Computed values

crystal; space group; case; theory; remark; result
isolated system of one neutral silicon atom and one neutral niobium atom; -; lowest-energy spin-unrestricted solution found; scalar-relativistic ωB97M-V; unlike r2SCAN's; "number of unpaired electrons (n_α − n_β) at r = 1.5 Å 1; number of unpaired electrons (n_α − n_β) at r = 1.6 Å 1"
the gas-phase ligand exchange SiH3N(CH3)2 + SiCl4 → SiH2ClN(CH3)2 + SiHCl3; -; -; ωB97X-D3(BJ); -; "entropy of activation at 298 K and 1 bar (singlet pathway, from separated reactants) -172.9 J/(mol K); zero-point energy correction to the activation enthalpy from separated reactants (singlet pathway) 8.6 kJ mol⁻¹"
GaAs; F-43m; Mn on Ga's site at the Ga core of the 90° Shockley partial, Burgers vector 1/6⟨112⟩, line along ⟨110⟩, glide plane (111), core structure: glide set, with the double-period reconstruction, one defect per 16.0 Å of line; r2SCAN; "this method missed its lab check in Si; includes the potential of a charged line, which depends on the cell"; "E_b to the dislocation (E_b > 0 attractive), E_F at midgap, q_core = +1, q_bulk = -1 0.19 eV; dislocation binding energy of the defect with charge +1, positive if attractive 1.06 eV; dislocation binding energy of the defect with charge -1, positive if attractive 0.16 eV"
a-In–Ga–Zn–O with cation ratio In:Ga:Zn = 2:1:2; -; O atom (neighbours Ga at 1.90 Å (which has 4 O), Zn at 1.99 Å (4 O), In at 2.23 Å (6 O), In at 2.27 Å (5 O)), defect-free quenched model 4 in its rearranged, lower-energy state, convolved with a 1 eV broadening function, energy axis calibrated on the observed ZnO peak; r2SCAN with half a core hole; "not checked against measurements; a learned potential made the glass"; "cross section at the 1st of 2 maxima in the O K-edge NEXAFS spectrum 0.91 Mb; cross section at the 2nd of 2 maxima in the O K-edge NEXAFS 1.42 Mb"
otherwise clean Si₀.₅Ge₀.₅(001)-(2×1) coherently strained to Si (−2.0% strain); -; reaction Cl* + H* → HCl(g) (recombinative desorption) at neighbouring atoms of two dimers in one row (Si-Cl and Si-H), surface supercell of 2.36 nm²; rev-vdW-DF2//r2SCAN+rVV10; "r2SCAN+rVV10 missed its lab check on barriers; one random arrangement of the alloy; the saddle may be that of another motion"; "reaction barrier 2.10 eV; reverse barrier from the adsorbed products 0.09 eV; overall energy barrier including desorption (largest rise from any state to a later one) 2.38 eV"
gaseous NiCpH; -; name: (cyclopentadienyl)hydridonickel; r2SCAN-D4//ωB97X-D3(BJ); not checked against measurements; "vertical ionization potential 8.15 eV; adiabatic ionization energy (rearranged cation) 7.35 eV; vertical detachment energy (VDE) of the anion 1.44 eV"
Cu(111) (clean surface); -; ordered monolayer of the sulfonic acid C12H26O3S (R-SO3H → RSO3* + ½ H2, R = dodecyl), molecular coverage 5.21 nm⁻², 2 per periodic cell; BEEF-vdW on rev-vdW-DF2 geometries; "this kind of calculation missed its lab check; such changes were mostly too negative"; ΔΦ -0.37 eV
an interstitial N2 molecule in amorphous In-Ga-Zn oxide (In:Ga:Zn = 1:2:1); -; charge 0, as an N2 molecule, with N bonded to In at 2.53 Å, and N bonded to In at 2.50 Å; r2SCAN; a learned potential made the glass; "nitrogen–nitrogen bond length 1.092 Å; highest harmonic LVM wavenumber of the defect in a rigid host 2404 1/cm; average Bader effective charge of the N in question -0.03 e"
bixbyite Sc₂O₃; -; Bᵢ, using elemental reference phases for the atomic chemical potentials; rev-vdW-DF2 with HSE06 band edges; "a lower state may be missing; not checked against measurements"; "formation energy with the Fermi level at midgap 0.36 eV; defect charge state q (E_F at midgap) 3 e"
gas-phase dissociative ionization e⁻ + Ti(CF3)(OMe)3 → Ti(CF3)(OMe)2⁺ (rearranged) + OCH3 + 2 e⁻; -; -; ωB97M-V//ωB97X-D3(BJ); not checked against measurements; E_th (thermochemical, 0 K) 10.11 eV
aqueous equilibrium [Hf(OH)4(H2O)2] + NO3⁻ + H⁺ ⇌ [Hf(NO3)(OH)3(H2O)3]; -; ligand, in any protonation state: nitrate; PBE0-D3(BJ)/SMD//B3LYP-D4 with no outer waters and a literature proton hydration energy; not checked against measurements, and ωB97M-V/SMD's mean absolute error on binding constants is 8.1 log units; log10 equilibrium constant (25 °C) 1.8
layered hexagonal AlN, held flat, with Zr substituted on 6.25% of cation sites and 2.08% of cation sites left vacant for charge compensation; -; stress-free, Al₄₄Zr₃N₄₈ SQS supercell, one configuration; r2SCAN; not checked against measurements; total energy relative to the wurtzite structure 165.8 meV per formula unit